Calculated properties

Task: estimate the r²SCAN result for a missing Cd atom (v$_\text{Cd}$) in zincblende cadmium telluride (No. 216) (total magnetic moment 1 μB for q = -1 and 0 μB for q = -2) (remark: one charge is never the lowest (negative U); such values missed their lab check).
Answer: emission FWHM at 0 K for electron capture in charge state -1 0.08 eV and spectral width of the emission at T = 0 K (h⁺ capture, initial q = -2) 0.07 eV

Task: estimate the optB86b-vdW on r²SCAN geometries result for dissolved Au in TiB2 (P6/mmm) (rich limits set by the pure elements or spontaneous vacancies, ignoring other compounds) (remark: the same calculation in r2SCAN missed its lab check; may not be converged with the cell's size; this route is in doubt).
Answer: equilibrium activation energy Q for diffusion via Ti vacancies in the Ti-rich limit, measured from its lowest-energy site 12.25 eV and B-rich equilibrium activation enthalpy of diffusion via V_Ti, with its most stable site as the zero of energy 6.68 eV

Task: estimate the transition-state theory on r²SCAN+rVV10 result for the reaction Si-F + H2S → Si-SH + HF of one molecule with one Si-F bond in fluorosilicate glass (SiOF) with 7% F (modelled as Si36F8O68) (at one 1.58 Å bond picked as typical, with the attacked Si bonded to F at 1.58, O at 1.61, O at 1.61 and O at 1.61 Å, and the leaving F to 1 Si) (remark: not checked against measurements; the glass is a bond-switching model; no tunnelling or back reaction).
Answer: common logarithm of the preexponential factor A in s⁻¹ (T = 25 °C, zero-point contribution included) 14.2, log10(k/s⁻¹) at 400 °C, with the molecule already next to the bond 5.7, reaction rate per bond at 400 °C in equilibrium with a gas reservoir at 1 bar (log10 of the value in s⁻¹) -8.6, common logarithm of the preexponential factor A in s⁻¹ (T = 400 °C, zero-point contribution included) 13.4, log10(k/s⁻¹) at 900 °C, with the molecule already next to the bond 8.7 and reaction rate per bond at 900 °C in equilibrium with a gas reservoir at 1 bar (log10 of the value in s⁻¹) -2.7

Q: What does r²SCAN give for bulk ZnTe (F-43m) in which 3.12% of the tellurium sites are occupied by iodine (impurity density 5.6×10²⁰ cm⁻³) (periodic doping, neutral charge state, lattice vectors held at pristine r2SCAN+rVV10 values, SOC off) (remark: not checked against measurements)?
A: The Fermi-surface band velocity as a fraction of the undoped band's, corrected for folding by the dopant superlattice is 0.97, the spectral weight of the band crossing E$_F$ after unfolding is 96 %, the I contribution to the band at the Fermi level is 2.6 % and the projection of the pristine host band onto the atom the dopant replaces, at the Fermi surface is 1.4 %.

Q: What does r²SCAN give for Co on the Sn site (Co$_\text{Sn}$) in rutile stannic oxide (most favourable atomic arrangement for each defect charge) (remark: the spin is unsure; the supercell may bias an open shell's anisotropy; not checked against measurements)?
A: The linear strain dependence of the formation energy under in-plane biaxial tension on (001), defect charge +1, Fermi level pinned at the valence band edge is 142 meV/% and the linear coefficient of E$_f$(ε) for uniaxial stress in the [100] direction, ε > 0 in tension, charge state +1, ε$_F$ at the VBM is 28 meV/%.

Q: What does ωB97M-V//ωB97X-D3(BJ) give for the protolytic elimination of HI from Ti(NH$_2$)$_2$I$_2$ + NH$_3$ to form Ti(NH$_2$)$_3$I in the gas phase?
A: The Eckart tunnelling correction κ for the highest-energy TS at 100 °C is 1, the Eckart tunnelling correction κ for the highest-energy TS at 200 °C is 1, the Eckart tunnelling correction κ for the highest-energy TS at 300 °C is 1 and the Eckart tunnelling correction κ for the highest-energy TS at 400 °C is 1.

Task: estimate the DD-RSH-CAM result for an interstitial Ni atom (Ni$_\text{i}$) in zeta-niobia (remark: a lower state may be missing; less sure for a partly filled d or f shell; this method missed its lab check).
Answer: (4+/3+) CTL above the VBM 0.70 eV, (4+/3+) CTL below the CBM 4.11 eV, (3+/2+) CTL above the VBM 1.05 eV and (3+/2+) CTL below the CBM 3.77 eV

Q: What does DD-RSH-CAM give for Pb on the Ga site (Pb$_\text{Ga}$) in gallium antimonide-I?
A: The Pb–Sb nearest-neighbour bond length for charge +1 is 2.83 angstrom, the magnitude of the Pb displacement from its lattice site for defect charge +1 is 0.12 angstrom, the Pb–Sb nearest-neighbour bond length for charge 0 is 2.89 angstrom, the magnitude of the Pb displacement from its lattice site for defect charge 0 is 0.49 angstrom, the Pb–Sb nearest-neighbour bond length for charge -1 is 2.95 angstrom and the magnitude of the Pb displacement from its lattice site for defect charge -1 is 0.86 angstrom.

Task: estimate the PBEsol result for layered hexagonal (held flat) Al0.67Sc0.33N with P on 2.08% of the anion sites (stress-free, one quasi-random Al32Sc16PN47 cell) (remark: not checked against measurements).
Answer: cell length a 3.443 angstrom and unit-cell parameter c 4.321 angstrom

Q: What does HSE06 ΔSCF give for a Hf atom (bonded to 5 O at 1.99 to 2.08 Å and 1 Cl at 2.73 Å; bonded to the added Cl; 2.5 Å into the amorphous HfO2 from the interface) at a Si dangling bond (backed by three Si) with added Cl (charge 0; at the interface) in a stack of HfO2 on Si(001) (remark: atoms' shifts narrowly missed their lab check; one small model of the interface; the frozen core made Hf's shifts 21% too large in test molecules)?
A: The Hf 4f binding energy shift relative to the average inside the defect-free amorphous HfO$_2$ is 0.00 eV.

Task: estimate the HSE06 on r²SCAN geometries result for AlAs (aluminum arsenide) (No. 216) (fully relaxed (111)[-1-12] shear deformation) (remark: past the first instability in r2SCAN; on a coarse k-mesh that may miss the band edges).
Answer: E$_g$ at the highest stress reached with r2SCAN 0.00 eV

Q: What does G0W0@ωB97X-D3(BJ)//ωB97X-D3(BJ) give for gaseous Nb(NtBu)(NEt2) (name: (tert-butylimido)(diethylamido)niobium) (remark: not checked against measurements; a ground state's spin is unsure)?
A: The binding energy of occupied level 13, counted from the highest, with levels of like energy grouped is 13.6 eV, the binding energy of occupied level 14, counted from the highest, with levels of like energy grouped is 14.3 eV, the binding energy of occupied level 15, counted from the highest, with levels of like energy grouped is 14.8 eV, the binding energy of occupied level 16, counted from the highest, with levels of like energy grouped is 14.8 eV, the binding energy of occupied level 17, counted from the highest, with levels of like energy grouped is 15.5 eV and the binding energy of occupied level 18, counted from the highest, with levels of like energy grouped is 15.9 eV.

Task: estimate the HSE06 ΔSCF on r²SCAN geometries result for a vacancy of Zn next to interstitial H in zinc-blende ZnSe (F-43m) (charge -1, atom: Se with 1 H at 1.48 Å and 3 Zn at 2.50 to 2.51 Å, 1.5 Å from the defect) (remark: such values missed their lab check, which had only other elements).
Answer: Se 3d core-level shift relative to the perfect crystal 0.67 eV

Q: What does r²SCAN molecular dynamics give for a primary knock-on nitrogen atom in BN (boron nitride) (h-BN structure, bonded to 3 B, 192-atom cell, 0 K, r2SCAN+rVV10 lattice parameters, PKA direction [0.76 -1 0.24 -0.22] in four-index notation, 24° off-bond, 0.6 Å impact parameter on the B atom 1.3 Å ahead)?
A: The maximum kinetic energy of any atom other than the PKA at a recoil energy of 11.9 eV is 3.7 eV, the maximum kinetic energy of any atom other than the PKA at a recoil energy of 17.2 eV is 5.6 eV, the maximum kinetic energy of any atom other than the PKA at a recoil energy of 20.6 eV is 6.9 eV, the maximum kinetic energy of any atom other than the PKA at a recoil energy of 24.8 eV is 8.3 eV, the maximum kinetic energy of any atom other than the PKA at a recoil energy of 29.7 eV is 10.1 eV and the maximum kinetic energy of any atom other than the PKA at a recoil energy of 32.6 eV is 11.0 eV.

Task: estimate the r²SCAN result for an In atom (neighbours O at 2.15, 2.24, 2.25, 2.26 and 2.33 Å; H at 1.77 Å; nearest metal Ga at 3.29 Å; 1.77 Å from the defect) at interstitial H (charge -1; as H on metal; nearest metals In at 1.8 Å, Ga at 2.3 Å, Ga at 2.5 Å, In at 3.0 Å and In at 3.1 Å) in non-crystalline In-Ga oxide of metal composition In:Ga = 1:2 (remark: not checked against measurements; a learned potential made the glass; usually not the lowest form at this charge; without the cell's charged background, about 0.2 eV higher per unit of positive charge; with the core hole its sign may differ).
Answer: initial-state chemical shift of the In 1s binding energy from its mean in the defect-free film 0.05 eV and change in the atom's initial-state In 1s binding energy on introducing the defect -0.58 eV

Q: What does r²SCAN+rVV10 give for Al(111) with a top layer of composition Al0.75Ru0.25 (remark: the added element's arrangement is assumed)?
A: The workfunction is 4.26 eV.

Task: estimate the rev-vdW-DF2 result for the band of the C-C stretch of CH2 bonded to two C (mixed with the bend of CH bonded to two C and Ir; the 4th highest in wavenumber of 4 such; one mode per cell) at the reacting site after the step O-H* + Ir(EtCp)(cod) → O-Ir(cod)* + EtCpH (cod = 1,5-cyclooctadiene) on (101) surface of α-cristobalite SiO$_2$ with 4.9 Q³ silanols/nm² (1.6 nm² supercell) (remark: such values missed their lab check in r2SCAN+rVV10; the product may have lower forms).
Answer: ω$_{harm}$ 774 1/cm

Task: estimate the r²SCAN result for an O atom (bonded to 2 Ga and 1 Zn; 2.69 Å from the defect) at interstitial H (charge -1; as H on metal; nearest metals Ga at 1.6 Å, Ga at 2.0 Å, Ga at 2.5 Å, Ga at 3.1 Å and Zn at 3.4 Å) in non-crystalline Ga-Zn oxide of metal composition Ga:Zn = 2:1 (remark: not checked against measurements; a learned potential made the glass; usually not the lowest form at this charge; without the cell's charged background, about 0.2 eV higher per unit of positive charge; with the core hole its sign may differ).
Answer: initial-state chemical shift of the O 1s binding energy from its mean in the defect-free film 0.16 eV and change in the atom's initial-state O 1s binding energy on introducing the defect -0.32 eV

Task: estimate the r²SCAN on HSE06 geometries result for Re on Ti's site in rutile TiO2 (P42/mnm) (charge 0, spin 3/2, about D2h symmetry, nucleus: Ti with 6 O at 1.93 to 1.99 Å, 3.58 Å from the atom with the most spin, mean of 4 alike) (remark: hardly checked against measurements for such a metal; much of the isotropic part may be the PAW potential's error; the orbital term is left out, and may be large; in a test radical the isotropic part was over 25% off the all-electron value).
Answer: isotropic HFCC of titanium-47 -0.40 MHz

Q: What does PBEsol on HSE06 geometries give for the vacancy-Hf pair (v$_\text{Al}$–Hf$_\text{Al}$) in wurtzite aluminum nitride (charge +1, spin 3/2, about Cs symmetry, nucleus: Al with 4 N at 1.87 to 1.88 Å, 1.87 Å from the atom with the most spin, mean of 2 alike) (remark: the ground state is unsure; the isotropic part lacks core polarization)?
A: The isotropic hyperfine parameter a for ²⁷Al is -8.16 MHz and the ²⁷Al dipolar hyperfine coupling b (A$_∥$ = a$_{iso}$ + 2b) is 0.35 MHz.

Q: What does ωB97M-V//ωB97X-D3(BJ) give for the gas-phase reaction of Mo(N(CH$_3$)$_2$)4 with CH$_3$ to form Mo(CH$_3$NCH$_2$)(N(CH$_3$)$_2$)3 and CH$_4$ (remark: this method missed its lab check on transition metals' reaction enthalpies)?
A: The enthalpy of reaction at 298 K is -138.4 kJ mol⁻¹, the ΔG$_{rxn}$ (100 °C, 1 bar) is -138.2 kJ mol⁻¹, the ΔG$_{rxn}$ (200 °C, 1 bar) is -138.4 kJ mol⁻¹, the ΔG$_{rxn}$ (300 °C, 1 bar) is -138.5 kJ mol⁻¹ and the ΔG$_{rxn}$ (400 °C, 1 bar) is -138.6 kJ mol⁻¹.

Q: What does RPBE//rev-vdW-DF2 give for [CH3][N]1[SiH]2[N]([CH3])[C]12[CH3] adsorbed on Ni(111) (remark: the same calculation in rev-vdW-DF2 missed its lab check; some starts fell apart, so it may be short-lived)?
A: The adsorbate binding energy (negative = attractive) is -2.44 eV and the formation energy referenced to gas-phase CH$_4$, NH$_3$, SiH$_4$ and H$_2$ is 3.85 eV.

Task: estimate the r²SCAN result for an O atom (bonded to 1 Ga and 3 Zn; 3.06 Å from the defect) at an O vacancy (charge +2; the missing O was bonded to 1 In and 3 Zn; nearest metals Zn at 2.0 Å, Zn at 2.0 Å, In at 2.4 Å, Zn at 2.5 Å and Zn at 2.9 Å) in amorphous In-Ga-Zn oxide (In:Ga:Zn = 1:3:6) (remark: not checked against measurements; a learned potential made the glass; without the cell's charged background, about 0.2 eV higher per unit of positive charge; with the core hole its sign may differ).
Answer: initial-state chemical shift of the O 1s binding energy from its mean in the defect-free film 0.49 eV and change in the atom's initial-state O 1s binding energy on introducing the defect 0.13 eV

Task: estimate the harmonic transition-state theory on rev-vdW-DF2 result for the reaction MoO$_2$Cl$_2$* → MoOCl$_2$* + O* on Si-terminated tetragonal MoSi$_2$(112) precovered with 6.5 CH$_3$ per nm² (1.24 nm² surface supercell) (remark: this method missed its lab check on clean surfaces' barriers; the layer has a lower arrangement that the search missed; the surface itself rearranges; the layer rearranges into a higher form than its reference, and a lower one may exist; may include a further rebuilding of the surface; may be too fast, as any rise to the separated fragments isn't counted).
Answer: log10 of the reactive sticking coefficient at 300 °C, neglecting site blocking by the layer 0.0

Q: What does r²SCAN+rVV10 with HSE06 band edges give for an interstitial Au atom (Au$_\text{i}$) in α-arsenic(III) selenide (remark: a lower state may be missing; a charge may not be stable)?
A: The maximum stable charge state, q$_{max}$ is 3 e.

Q: What does HSE06 give for F_i near the a-Al$_2$O$_3$/a-InGaZn$_4$O$_7$ interface (0.3 Å inward from interface 1 in amorphous Al$_2$O$_3$, bonded to 2 Al at q = +3 and to 1 Al + 1 Zn at q = -1) (remark: one site in one model; a metastable level; the glass itself may hold the carrier; includes a wider rearrangement of the stack; involves a charge at which the stack's own anions bond to each other; the defect moves or rebonds away from this site; not converged with the cell's size; its depth differs with its charge; this method missed its lab check; includes rebonding)?
A: The ΔQ (+3/0) is 18.7 amu^½ Å.

Q: What does r²SCAN give for diffusion of O along a Σ9 (114)[1-10] symmetrical tilt grain boundary in body-centred cubic W (remark: this method missed its lab check)?
A: The diffusion barrier of interstitial O along [1-10] is 0.99 eV and the diffusion barrier of interstitial O along [22-1] is 3.11 eV.

Q: What does r²SCAN give for Si3Ge (P-4m2) with Tl on 6.25% of the Ge sites (7.5×10²⁰ cm⁻³) (ordered alloy, periodic array of neutral dopants, at the undoped r2SCAN lattice, no spin-orbit coupling) (remark: the same calculation in HSE06 missed its lab check)?
A: The optical effective mass along c of the undoped host in the rigid-band approximation at the same hole concentration is 0.343 m0 and the optical mass for E ⊥ c in the rigid-band model of the undoped crystal at matched hole density is 0.344 m0.

Q: What does r²SCAN with semicore states give for a Zn atom (bonded to 4 O at 1.94 to 2.05 Å) (the higher in coupling of 2 such) in amorphous InGaZnO_x (In/Ga/Zn molar ratio 5/1/6) (undefected host, quenched structure no. 6) (remark: such values missed their lab check; a learned potential made the glass)?
A: The ⁶⁷Zn NQCC (C_Q) is 22.4 MHz.

Q: What does PBE0-D3(BJ)/SMD//B3LYP-D4 with 12 explicit outer waters give for the complexation reaction [Ce(C$_6$H$_4$O$_2$)(H$_2$O)$_6$]⁺ + C$_6$H$_4$O$_2$²⁻ → [Ce(C$_6$H$_4$O$_2$)$_2$(H$_2$O)$_4$]⁻ + 2 H$_2$O in water (ligand, in any protonation state: catecholate) (remark: the same calculation in ωB97M-V/SMD missed its lab check; the method's mean absolute error on like measurements is 3.3 log units)?
A: The log10 of the complex formation constant at 25 °C is 7.8.

Q: What does r²SCAN+rVV10 give for the etch step COF2(g) → COF (on 1 Mg and 1 O) + F (on 2 Mg), with the surface's Mg-O parted (COF2 breaking its C-F bond) on bare (100) surface of MgO (1.41 nm² supercell) (remark: the path starts from an adduct; the saddle covers only a later part of the step; the saddle may be that of another motion)?
A: The zero-point correction to the activation barrier (from the start of the path) is 0.00 eV.

Q: What does r²SCAN-D4//ωB97X-D3(BJ) give for gas-phase ligand exchange between Pt(CH$_2$CHCH$_2$)$_2$ and Ga(CH$_3$)$_3$ to form Pt(CH$_2$CHCH$_2$)(CH$_3$) and Ga(CH$_2$CHCH$_2$)(CH$_3$)$_2$ (remark: not checked against measurements)?
A: The enthalpy of reaction at 298 K is 120.6 kJ mol⁻¹.